Computed values

When trigonal As3B2Ga4Sb3 (P3m1, no. 156) is calculated with PET-OMat-S+D3(BJ) (machine-learned potential), the frequency of the lowest Γ-point optical mode (negative values denote imaginary frequencies) is 25.02 1/cm.

We ran HSE06 on Cu2HgBrCl2I (P1) and found that its formation enthalpy is -0.6 eV/atom.

We ran HSE06 on Ag2SnSeTe2 (Cmc21) and found that its atomic volume is 32 Å3/atom.

We ran PBEsol on tetragonal Ba2O4V (I4/mmm, no. 139) (+1% (100) biaxial strain) and found that its atomic volume is 15 Å3/atom.

When hexagonal CuGeLu (P6_3mc, no. 186) is calculated with PET-MAD-S 1.6 (machine-learned potential), the atomic volume is 18 Å3/atom.

When trigonal Ga2MnPt3 (P-3m1, no. 164) is calculated with HSE06 (remark: not the ground state), the formation enthalpy is -0.8 eV/atom.

When Fe2Pt2Al (C2/m) is calculated with vdW-DF-C09, the net magnetization is 1.1 μ_B/atom.

When orthorhombic InLiNbTe4Tl (I222, no. 23) is calculated with r2SCAN, the formation enthalpy is -0.5 eV/atom.

When cubic aluminum phosphate (F-43m, no. 216) (same cell size and shape as AlVO4) is calculated with HSE06 (remark: without LO-TO splitting), the highest optical phonon frequency at Γ is 981 1/cm.

We ran rVV10 on monoclinic S2Sb (C2, no. 5) (remark: without LO-TO splitting) and found that its highest optical phonon frequency at Γ is 446 1/cm.

When tetragonal F6InNaRb2 (I4/m, no. 87) is calculated with BLYP+D3(BJ) (remark: doubtful), the CBM effective mass is 0.61 m0.

We ran PBEsol+SOC on CdZnTe2 (P3m1) and found that its calculated band gap is 0.3 eV.

We ran HSE12 on Fe6Co2NiSi3 (Imm2) (remark: doubtful: the reference from which the result counts may be unsound) and found that its ΔE_mix vs. F-43m Fe2CoSi and F-43m Fe2NiSi is -12.31 meV per atom.

When cubic OSn2Ti6 (Fm-3m, no. 225) is calculated with PBEsol+U, the D(E) averaged from about 0.2 eV below to about 0.2 eV above EF is 1.335 states/eV per atom.

We ran WC on cubic La2MgY (Fm-3m, no. 225) (same cell size and shape as CaMgLa2) and found that its D(E) averaged from about 0.2 eV below to about 0.2 eV above EF is 1.485 states/eV per atom and its Fermi-surface average of vF is 2.825 10⁵ m/s.

We ran rSCAN on monoclinic BeCdHgTe3 (Cm, no. 8) and found that its atomic volume is 31 Å3/atom.